PW91 gives the (11-20) surface of Pb4SnSe4Te (R3m) (6.5 Å film) a conduction band minimum below the vacuum level of 4.02 eV.
DFT (r2SCAN) predicts that the (010) surface of K2NaAlAs2 (Ibam) (15.1 Å film) has a conduction band minimum below the vacuum level of 0.89 eV.
hybrid DFT (HSE06) predicts that the (100) face of ZrO2 (zirconium dioxide) (Pca2_1) (film 10.5 angstroms in thickness) has a conduction band minimum below the vacuum level of 3.24 eV. When ZrO2 (phase not stated) is measured, the electron affinity is 2.5 eV.
DFT (PBE) gives the (010) face of HfZrO4 (HZO) (Pmmn) (film 5.3 angstroms in thickness) a conduction band minimum below the vacuum level of 1.86 eV.